{"compound": "tetragonal HfGe2Si", "space_group": "I-42d", "method": "DFT-HSE06", "volumetric mass density [g/cm^3]": 8.01, "E_hull (compound itself excluded from the hull) [meV/atom]": 560}
{"compound": "monoclinic YSc2Ge6SbTe12", "space_group": "C2/m", "method": "DFT-r2SCAN", "volumetric mass density [g/cm^3]": 5.61, "E_hull (compound itself excluded from the hull) [meV/atom]": 53, "energy of cohesion [eV/atom]": 3.49}
{"compound": "B3CN3", "space_group": "Cc", "method": "DFT-r2SCAN", "volumetric mass density [g/cm^3]": 2.20, "E_hull (compound itself excluded from the hull) [meV/atom]": 39, "energy of cohesion [eV/atom]": 6.94}
{"compound": "RbTl3Cr2V2Cl12", "space_group": "Pm", "method": "DFT-r2SCAN", "volumetric mass density [g/cm^3]": 4.29, "E_hull (compound itself excluded from the hull) [meV/atom]": 7, "energy of cohesion [eV/atom]": 3.49}
{"compound": "tetragonal SrPd4O5", "space_group": "I4/m", "method": "DFT-PBEsol", "volumetric mass density [g/cm^3]": 8.14, "DOS at the Fermi level [per eV per atom]": 0.61}
{"compound": "trigonal HgCdZn2Ti9N8", "space_group": "P3m1", "method": "DFT-r2SCAN", "volumetric mass density [g/cm^3]": 6.79, "E_hull (compound itself excluded from the hull) [meV/atom]": 22, "energy of cohesion [eV/atom]": 5.55, "DOS at the Fermi level [per eV per atom]": 0.47}
{"compound": "tetragonal CsGdNi4Si4", "space_group": "P4/mmm", "method": "DFT-r2SCAN", "volumetric mass density [g/cm^3]": 5.62, "E_hull (compound itself excluded from the hull) [meV/atom]": 144, "energy of cohesion [eV/atom]": 4.67, "DOS at the Fermi level [per eV per atom]": 0.68}
{"compound": "monoclinic GdCuHg7Zn7Se8S8", "space_group": "Cm", "method": "r2SCAN+rVV10", "volumetric mass density [g/cm^3]": 6.41, "E_hull (compound itself excluded from the hull) [meV/atom]": 123, "energy of cohesion [eV/atom]": 2.84}
{"compound": "tetragonal Cr2NbO6", "space_group": "P4_2/mnm", "method": "DFT-r2SCAN", "volumetric mass density [g/cm^3]": 5.23, "E_hull (compound itself excluded from the hull) [meV/atom]": 17, "energy of cohesion [eV/atom]": 5.91, "DOS at the Fermi level [per eV per atom]": 0.22}
{"compound": "orthorhombic zinc titanium nitride", "space_group": "Pmc2_1", "method": "DFT-r2SCAN", "volumetric mass density [g/cm^3]": 4.91, "energy of cohesion [eV/atom]": 4.99}
{"compound": "tetragonal NdCoOsSi2", "space_group": "I-4m2", "method": "DFT-r2SCAN", "volumetric mass density [g/cm^3]": 9.08, "E_hull (compound itself excluded from the hull) [meV/atom]": -5, "DOS at the Fermi level [per eV per atom]": 0.40}
{"compound": "tetragonal Zr2SiAsSeS", "space_group": "P-4m2", "method": "DFT-r2SCAN", "volumetric mass density [g/cm^3]": 5.96, "energy of cohesion [eV/atom]": 5.32, "DOS at the Fermi level [per eV per atom]": 0.285}
{"compound": "orthorhombic HfRh4Zn2", "space_group": "Cmmm", "method": "DFT-r2SCAN", "volumetric mass density [g/cm^3]": 11.86, "E_hull (compound itself excluded from the hull) [meV/atom]": 122, "energy of cohesion [eV/atom]": 5.01, "DOS at the Fermi level [per eV per atom]": 0.56}
{"compound": "rhombohedral Sn2SbTe", "space_group": "R-3m", "method": "r2SCAN+rVV10", "volumetric mass density [g/cm^3]": 6.53, "E_hull (compound itself excluded from the hull) [meV/atom]": 26, "energy of cohesion [eV/atom]": 3.18, "DOS at the Fermi level [per eV per atom]": 0.35}
{"compound": "monoclinic Nb5Te2Br8", "space_group": "C2/m", "method": "r2SCAN+D4", "volumetric mass density [g/cm^3]": 5.84, "DOS at the Fermi level [per eV per atom]": 0.125}
{"compound": "orthorhombic silver(I) sulfide", "space_group": "Cmcm", "method": "DFT-r2SCAN", "volumetric mass density [g/cm^3]": 6.73, "E_hull (compound itself excluded from the hull) [meV/atom]": -46, "energy of cohesion [eV/atom]": 3.02, "expt.": "Ag2S (P21/c): cohesive energy = 3.03 eV per atom (heats of formation); Ag2S (acanthite, III, monoclinic, P21/c): density = 7.248 g/cm³ (298 K, X-ray density)"}
{"compound": "hexagonal ScZrCo2Si2", "space_group": "P-62m", "method": "DFT-r2SCAN", "volumetric mass density [g/cm^3]": 5.73, "E_hull (compound itself excluded from the hull) [meV/atom]": 65, "energy of cohesion [eV/atom]": 5.49, "DOS at the Fermi level [per eV per atom]": 0.23}
{"compound": "triclinic Sr7PtTa32O88", "space_group": "P1", "system": "spin-restricted", "method": "DFT-r2SCAN", "volumetric mass density [g/cm^3]": 7.91, "energy of cohesion [eV/atom]": 7.23}
{"compound": "BaSc5Ru4", "space_group": "P4/nmm", "method": "DFT-PBEsol", "volumetric mass density [g/cm^3]": 5.70, "E_hull (compound itself excluded from the hull) [meV/atom]": 49, "DOS at the Fermi level [per eV per atom]": 0.81}
{"compound": "hexagonal Ta6Au5C4", "space_group": "P6_3/mmc", "method": "DFT-r2SCAN", "volumetric mass density [g/cm^3]": 16.11, "E_hull (compound itself excluded from the hull) [meV/atom]": 33, "energy of cohesion [eV/atom]": 6.79, "DOS at the Fermi level [per eV per atom]": 0.30}
{"compound": "orthorhombic CaLu2ZrTe6", "space_group": "Fdd2", "method": "r2SCAN+rVV10", "volumetric mass density [g/cm^3]": 6.36, "E_hull (compound itself excluded from the hull) [meV/atom]": 52, "energy of cohesion [eV/atom]": 4.67}
{"compound": "orthorhombic FrRbS", "space_group": "Pnma", "method": "rev-vdW-DF2", "volumetric mass density [g/cm^3]": 5.00}
{"compound": "rhombohedral Li2IrAl2", "space_group": "R-3m", "method": "DFT-r2SCAN", "volumetric mass density [g/cm^3]": 6.03, "energy of cohesion [eV/atom]": 4.11, "DOS at the Fermi level [per eV per atom]": 0.205}
{"compound": "monoclinic TaS2Br2", "space_group": "C2/m", "method": "DFT-r2SCAN", "volumetric mass density [g/cm^3]": 5.22, "E_hull (compound itself excluded from the hull) [meV/atom]": 30, "energy of cohesion [eV/atom]": 4.25}